Compound, Symmetry, Case, Functional, Remark, Result
triclinic YBi5Sc2O12, P1, -, hybrid DFT (HSE06), doubtful: it includes the strain energy of another functional's geometry, energy of mixing from Y3ScO6 and Bi3ScO6 in the R-3 structure 11.35 meV/atom
hexagonal Sc5Ir3, P6_3/mcm, "neutral iridium monovacancy (V_Ir), 32-atom cell", hybrid DFT (HSE06), -, density of states within about 0.4 eV of the Fermi level 0.638 states/eV per atom
orthorhombic Pb3SnS4, Amm2, "neutral sulfur-on-lead antisite defect (S_Pb) (site 1 of 2), 24-atom cell", hybrid DFT (HSE06), doubtful, calculated widest gap near the Fermi level 0.579 eV
tetragonal Sc2IrAl(110) surface, P4/mmm, 9.3 Å film, DFT (r2SCAN), -, density of states within about 0.2 eV of the Fermi level 0.587 states/eV per atom
ScAlN2, Pmc21, -, DFT (r2SCAN), doubtful: it relaxed to a cell whose proportions differ from the given one's by over 8%, shear modulus (Hill average) 55.96 GPa; Young's modulus (Hill average) 150.2 GPa; Poisson's ratio (Hill average) 0.342; longitudinal speed of sound in a polycrystal 8.277 km/s; transverse speed of sound in a polycrystal 4.053 km/s; elastic Debye temperature 589.0 K
orthorhombic CoGa2(001) surface, Cmcm, 12.1 Å film, DFT-LDA, -, density of states within about 0.2 eV of the Fermi level 0.558 states/eV per atom
rhombohedral Bi2Se3(0001) surface, R-3c, 9.7 Å film, DFT-LDA, -, ionization potential 5.04 eV
trigonal Mg2Y3In(11-20) surface, P-3m1, 10.6 Å film, DFT (r2SCAN), -, mean distance to the nearest neighbour 3.228 Å; distance between the film's outermost nuclei 8.215 Å; shortest distance between two atoms 3.201 Å
SrCoSeO6, P312, "(11-20) surface, 9.7 Å film", r²SCAN+rVV10, -, net moment 0.22 μB per atom
SrSiS3, Pm-3m, -, SevenNet-l3i5 (machine-learned potential), -, longitudinal speed of sound in a polycrystal 5.777 km/s; transverse speed of sound in a polycrystal 3.289 km/s; elastic Debye temperature 395.8 K
monoclinic Sr3Al2Sn4(010) surface, C2/m, 4.5 Å film, hybrid DFT (HSE06), -, calculated smallest direct gap 0.261 eV
cubic CoPt3, Pm-3m, "tin atom occupying a cobalt lattice site (Sn_Co), 1 in 8", r²SCAN+rVV10, -, substitution energy -0.64 eV
monoclinic PdZn3, C2/m, "neutral zinc monovacancy (V_Zn) (site 3 of 3), 32-atom cell, Pd-rich", GAM, doubtful: it includes the strain energy of another functional's geometry, defect formation energy 0.86 eV
rhombohedral SrCaNI, R3m, "neutral strontium monovacancy (V_Sr), 28-atom cell", DFT (r2SCAN), -, mean outward shift of the defect site's first shell of neighbours 0.250 Å; largest shift of a host atom 0.261 Å
monoclinic Bi7SbP6Se2, Cm, -, DFT (r2SCAN), -, density of states within about 0.4 eV of the Fermi level 0.340 states/eV per atom; energy of mixing from Bi4P3Se and Sb4P3Se in the Pm structure 1.511 meV/atom
rhombohedral RbLaSe2(11-20) surface, R-3m, 8.8 Å film, hybrid DFT (HSE06), -, electron affinity 1.83 eV
Zr3Au2In, P4/mmm, "(101) surface, 12.0 Å film", DFT (r2SCAN), -, mean distance to the nearest neighbour 2.930 Å; distance between the film's outermost nuclei 11.08 Å; shortest distance between two atoms 2.850 Å
rhombohedral CoPt2Cu2(11-20) surface, R3m, 4.0 Å film, hybrid DFT (HSE06), -, density of states within about 0.2 eV of the Fermi level 0.269 states/eV per atom; spin polarisation near the Fermi level -20.37 %; largest spin moment on one atom 2.307 μB
hexagonal PdPtGe(10-10) surface, P6_3mc, 3.5 Å film, DFT (r2SCAN), doubtful, work function 4.85 eV
ZrGeO4, I41/a, "Ni substituting for Ge, 1 in 4", DFT (PBEsol), -, net spin moment of the cell 2 μB; largest spin moment on one atom 1.166 μB
Zr2VSe6, -, "neutral V-on-Zr antisite in a sheet, 36-atom cell", hybrid DFT (HSE06), "doubtful: the cells may be in different spin or electronic states, so their differences needn't come from the stated change", work function 6.24 eV
tetragonal InBi, P4/nmm, "manganese atom occupying an indium lattice site (Mn_In), 1 in 16", DFT (r2SCAN), doubtful, density of states within about 0.4 eV of the Fermi level 0.358 states/eV per atom
CaPo, Fm-3m, -, r²SCAN+D4, -, volume 34.6 Å³ per atom
tetragonal V7Pt(100) surface, I4/mmm, 4.2 Å film, TASK, -, work function 4.29 eV